First-principles data

U$_2$W (100) in I4/mmm, 8.5 Å slab | HSE12s | near-Fermi-level density of states (DOS, window half-width ≈ 0.2 eV) 0.906 states/eV per atom
Ga$_2$Ni$_5$Sb in I4/mmm | PBEsol (remark: doubtful: the average over energy may be far from the value at the Fermi level itself, and can even change the other way) | near-Fermi-level density of states (DOS, window half-width ≈ 0.2 eV) 0.534 states/eV per atom
In$_8$Sn (110) in I4/mmm, 20.4 Å slab | PBEsol (remark: doubtful) | near-Fermi-level density of states (DOS, window half-width ≈ 0.2 eV) 0.456 states/eV per atom
CoMo$_2$NiSi$_2$ in R3m | r²SCAN | near-Fermi-level density of states (DOS, window half-width ≈ 0.2 eV) 0.937 states/eV per atom
SnGe3 in Imm2 | r2SCAN+SOC | near-Fermi-level density of states (DOS, window half-width ≈ 0.2 eV) 0.031 states/eV per atom
Al$_3$Ti$_4$ (0001) in P6$_3$/m, 11.2 Å slab | PBEsol | near-Fermi-level density of states (DOS, window half-width ≈ 0.2 eV) 1.017 states/eV per atom
PtRhW (100) in I4mm, 4.1 Å slab | LDA | near-Fermi-level density of states (DOS, window half-width ≈ 0.2 eV) 1.014 states/eV per atom
AlN$_2$Ta (11$\bar{2}$0) in P3m1, 7.8 Å slab | r²SCAN | near-Fermi-level density of states (DOS, window half-width ≈ 0.2 eV) 0.319 states/eV per atom
Te$_6$TiZr$_2$ in C2/m | rVV10 | near-Fermi-level density of states (DOS, window half-width ≈ 0.2 eV) 0.370 states/eV per atom | modulus of rigidity (Hill average) 18.65 GPa | Young's modulus (Voigt–Reuss–Hill average) 46.56 GPa | VRH Poisson's ratio 0.248
GeLaPPd (100) in P4/nmm, 12.5 Å slab | rev-vdW-DF2 | near-Fermi-level density of states (DOS, window half-width ≈ 0.2 eV) 0.523 states/eV per atom
Ba2CoN2, (001) film, about 13 Å thick (on the ordered crystal's own axes) | r²SCAN | near-Fermi-level density of states (DOS, window half-width ≈ 0.2 eV) 0.239 states/eV per atom | near-E$_F$ spin polarization 56.38 % | largest local magnetic moment (spin contribution) 2.207 μB
Au$_6$Cu$_5$ (001) in Immm, 17.8 Å slab | r2SCAN+SOC | near-Fermi-level density of states (DOS, window half-width ≈ 0.2 eV) 0.296 states/eV per atom
Fe$_2$ScV in P4/mmm | vdW-DF3-opt2 | near-Fermi-level density of states (DOS, window half-width ≈ 0.2 eV) 0.611 states/eV per atom | modulus of rigidity (Hill average) 82.88 GPa | Young's modulus (Voigt–Reuss–Hill average) 215.4 GPa | elastic modulus C$_{11}$ 351.8 GPa | elastic modulus C$_{12}$ 93.26 GPa | elastic modulus C$_{13}$ 106.7 GPa
Rh3PtAl4 in P4/mmm, (110) surface, 4.1 Å film | HSE06 | near-Fermi-level density of states (DOS, window half-width ≈ 0.2 eV) 0.340 states/eV per atom
P$_2$SbSn$_4$ in R$\bar{3}$m | r2SCAN+SOC (remark: doubtful) | near-Fermi-level density of states (DOS, window half-width ≈ 0.2 eV) 0.324 states/eV per atom
Au$_3$La$_2$Pd$_2$ (001) in C2/m, 13.4 Å slab | r2SCAN+SOC | near-Fermi-level density of states (DOS, window half-width ≈ 0.2 eV) 0.517 states/eV per atom